- CaMgSi2O6 (amorphous), reaction Ca-O + NH3 → Ca-NH2 + H-O of one molecule with one Ca-O bond, at one 2.36 Å bond picked as typical, with the attacked Ca bonded to 6 O, and the leaving O to 1 Si, 1 Mg and 1 Ca at angles of 104° and 129° to the bond, with the molecule beside it, before it reacts: r2SCAN+rVV10 (remark: a learned potential made the glass; other bonds change too) distance between the attacked Ca and the leaving O 2.37 Å, distance of the molecule's nitrogen atom from the attacked calcium atom 3.23 Å, separation of the migrating hydrogen from the molecule-derived nitrogen 1.02 Å, leaving O–transferred H separation 3.40 Å
- the aqueous conversion of [GaBr2(H2O)4]⁺ (octahedral, singlet) to [GaBr2(H2O)3]⁺ (trigonal bipyramidal, singlet), balanced by liquid water: PBE0-D3(BJ)/SMD//B3LYP-D4 with no outer waters (remark: not checked against measurements) ΔG⦵ at 25 °C 2.1 kJ/mol
- Cr segregant at the Ta-terminated Cu(111)/WC-type TaN(0001) coincidence interface, 0.66 nm² of interface per solute atom, surface cell ratio 4:3, relative rotation 30°, residual TaN strain -0.6% / -0.6%: DFT-r2SCAN (remark: not checked against measurements; an idealized interface, with no sites tried inside the TaN) minimum segregation energy over all sites, relative to a substitutional site in bulk Cu (negative if bound) -0.13 eV
- B_C at a C dangling-bond site backed by three Si atoms near the SiO2/4H-SiC{0001} interface, depth 1.0 Å in the 4H-SiC, SiO2 on C-face (000-1), interface 2: DFT-HSE06 (remark: one site in one model) M_tot (spin) for charge state -2 0.00 Bohr magnetons, d(B–Si), shortest bond of the B atom, q = -2 1.875 Å, IAO charge of the B atom, charge state -2 -1.22 e